First-principles data

Formula & Case & Method & Remark & Theoretical energy gap of the pure host crystal [eV] \\
\hline
MgZnO2 (Pmc21) with Al on 6.25% of the Mg sites (1.3×10²¹ cm⁻³) & ordered alloy, periodic array of neutral dopants, at the undoped r2SCAN lattice, no spin-orbit coupling & LAK on r2SCAN geometries & not checked against measurements & 2.852 \\